DFT results

With ωB97M-V//r2SCAN+rVV10, we obtain for the reaction Mo(NMe2)3* + H2 → MoH(NMe2)2* + HNMe2 on O-Mo(NMe2)3* on amorphous SiO<sub>2</sub> (4.1 OH nm⁻²) formed from Mo(NMe2)4 and O-H* by HNMe2 elimination (1.45 nm² of surface per supercell) (remark: not checked against measurements; a structure isn't fully relaxed; one patch of a glass that a learned potential made; the slab has a lower form) a transition-state energy (relative to the separated reactants) of 0.92 eV, a reaction energy (from the separated reactants to the separated products) of 0.74 eV and a desorption energy of the gaseous product of 0.80 eV.
Calculations on the reaction MoOF4 → MoF4* + O* at a full inhibitor layer of bis(dimethylamino)dimethylsilane (bound by SiMe2(NMe2)2 → SiC4H12N* + C2H6N*; 1.3 per nm²), less one molecule per cell, on W (110), bare (1.48 nm² of surface per supercell) with optB88-vdW//r2SCAN+rVV10 (remark: not checked against measurements) yield a transition-state energy (relative to the separated reactants) of -4.04 eV, a shift of the transition-state energy by the inhibitor (inhibited less uninhibited surface, each at its best site) of -0.40 eV and a reaction energy (from the separated reactants to the adsorbed products) of -4.80 eV.
With ωB97M-V//r2SCAN+rVV10, we obtain for the reaction Mo(CO)6 → MoC6O6(NH2)* (in which the surface's Si-N bond parts, with what it took from the surface in brackets) at a full inhibitor layer of benzenethiol (bound by PhSH + NH2* → C6H5S* + NH3; 3.4 per nm²) on amorphous Si<sub>3</sub>N<sub>4</sub> surface with 4.3 NH<sub>2</sub> nm⁻² and 4.3 NH nm⁻² (1.16 nm² of surface per supercell) (remark: not checked against measurements; its edge-sharing tetrahedra may be unusually reactive; one patch of a glass that a learned potential made; the slab has a lower form) a transition-state energy (relative to the separated reactants) of 2.67 eV, an activation barrier (from the adsorbed state) of 3.21 eV, a shift of the transition-state energy by the inhibitor (inhibited less uninhibited surface, each at its best site) of 1.50 eV and a reaction energy (from the separated reactants to the adsorbed products) of 0.98 eV.
Calculations on the reaction O-H* + MoCl5 → O-MoCl4* + HCl at a full inhibitor layer of pivalic acid (bound by tBuCOOH + OH* → C5H9O2* + H2O; 3.6 per nm²), less one molecule per cell, on amorphous Al<sub>2</sub>O<sub>3</sub> with 7.2×10¹⁴ OH/cm² (1.11 nm² of surface per supercell) with HSE06-D3(BJ)//r2SCAN+rVV10 (remark: not checked against measurements; from a constrained structure, not a true saddle; one patch of a glass that a learned potential made; the slab has a lower form; the true top may be higher) yield a transition-state energy (relative to the separated reactants) of 0.18 eV, an activation barrier (from the adsorbed state) of 1.13 eV and a shift of the transition-state energy by the inhibitor (inhibited less uninhibited surface, each at its best site) of 1.63 eV.
Calculations on the reaction [CH3O3S]* + Hf(NMe2)4 → NMe2* + [CH3O3S]Hf(NMe2)3* (Hf(NMe2)4 = tetrakis(dimethylamido)hafnium) at a full inhibitor layer of methanesulfonic acid (bound by MeSO3H + OH* → CH3SO3* + H2O; 4.2 per nm²) on amorphous HfO2 with 6.7 OH per nm² (1.19 nm² cell) with ωB97M-V//r2SCAN+rVV10 (remark: not checked against measurements; from a constrained structure, not a true saddle; one patch of a glass that a learned potential made; the constraint may raise the top) yield a transition-state energy (relative to the separated reactants) of 0.81 eV and an activation barrier (from the adsorbed state) of 1.86 eV.
Calculations on the reaction O-H* + Hf(NMe2)4 → O-Hf(NMe2)3* + HNMe2 (Hf(NMe2)4 = tetrakis(dimethylamido)hafnium) at a full inhibitor layer of bis(dimethylamino)dimethylsilane (bound by SiMe2(NMe2)2 + H* → SiC4H12N* + C2H7N; 2.0 per nm²) on amorphous TiO<sub>2</sub> with 4.1×10¹⁴ OH/cm² (1.46 nm² of surface per supercell) with HSE06-D3(BJ)//r2SCAN+rVV10 (remark: not checked against measurements; from a constrained structure, not a true saddle; one patch of a glass that a learned potential made; the true top may be higher) yield a transition-state energy (relative to the separated reactants) of -0.27 eV, an activation barrier (from the adsorbed state) of 0.74 eV and a shift of the transition-state energy by the inhibitor (inhibited less uninhibited surface, each at its best site) of 2.06 eV.
Calculations on the reaction [CH3O3S]* + Ru(EtCp)2 → EtCp* + [CH3O3S]Ru(EtCp) (Ru(EtCp)2 = bis(ethylcyclopentadienyl)ruthenium) at a full inhibitor layer of methanesulfonic acid (bound by MeSO3H → CH3SO3* + ½ H2; 5.4 per nm²) on Cu (111), bare (1.48 nm² of surface per supercell) with rev-vdW-DF2//r2SCAN+rVV10 (remark: not checked against measurements; a higher saddle may lie on the way; a surface atom is drawn up, over an unknown barrier; an inhibitor lifts off the surface, over an unknown barrier; from a constrained structure, not a true saddle; the reference layer relaxed to a lower form; the true top may be higher) yield a transition-state energy (relative to the separated reactants) of 3.22 eV and an activation barrier (from the adsorbed state) of 3.81 eV.
With optB88-vdW//r2SCAN+rVV10, we obtain for the reaction CoCp(CO)2 → C7H4CoO2* + H* (by C-H scission; CoCp(CO)2 = dicarbonyl(cyclopentadienyl)cobalt) at a full inhibitor layer of butanethiol (bound by BuSH → C4H9S* + ½ H2; 5.7 per nm²) on Ru (0001), bare (1.57 nm² of surface per supercell) (remark: not checked against measurements; a higher saddle may lie on the way; an unconfirmed saddle; the inhibitors move aside, over an unknown barrier) a transition-state energy (relative to the separated reactants) of 2.72 eV, an activation barrier (from the adsorbed state) of 3.24 eV and a shift of the transition-state energy by the inhibitor (inhibited less uninhibited surface, each at its best site) of 5.14 eV.
With r2SCAN+rVV10, we obtain for the reaction Mo(CO)6 → Mo(CO)5* + CO* on bare Mo(110) (1.12 nm² cell) (remark: this method missed its lab check on barriers; a higher saddle may lie on the way) a transition-state energy (relative to the separated reactants) of -5.31 eV.
Calculations on the reaction Hf-N + H2O → Hf-OH + H-N of one molecule with one Hf-N bond in amorphous Hf2Si2O5N2 (at one 2.01 Å bond picked for a low transition state, with the attacked Hf bonded to 3 O and 2 N, and the leaving N to 4 Hf at angles of 96°, 103° and 151° to the bond) with PBE0-D3(BJ) on r2SCAN+rVV10 geometries (remark: barely checked against measurements; a learned potential made the glass; other bonds change too; probably about 0.2 eV too low, to judge by coupled cluster on molecules; the search is unsure in glasses with a metal; the attacked bond doesn't fully break) yield a transition-state energy (relative to the free gas and the empty glass) of -0.58 eV and an activation barrier (from the molecule's lowest state beside the bond) of 0.19 eV.
Calculations on the reaction WCl5 → WCl4* + Cl* at a full inhibitor layer of butanethiol (bound by BuSH → C4H9S* + ½ H2; 5.6 per nm²) on pristine TiN(100) (1.78 nm² of surface per supercell) with optB88-vdW//r2SCAN+rVV10 (remark: not checked against measurements; from a constrained structure, not a true saddle; the inhibitors move aside, over an unknown barrier; the reference layer relaxed to a lower form; the top may be a constrained point on the way into the layer) yield a transition-state energy (relative to the separated reactants) of 1.91 eV and a shift of the transition-state energy by the inhibitor (inhibited less uninhibited surface, each at its best site) of 6.38 eV.